crystal & system & method & remark & Co-H separation at the saddle point for the dissociating bond [angstrom] & q$_{ads}$(TS), net Bader charge [e] & ΔZPE‡ (forward) [eV] \\
\hline
the reaction CoH(PF3)4* → Co(PF3)4* + H* on Si-terminated CoSi2(111) precovered with 4.0 CH3 per nm² & 1.49 nm² cell & rev-vdW-DF2 & the saddle has no imaginary mode on a rigid slab & 2.31 & -1.02 & -0.10 \\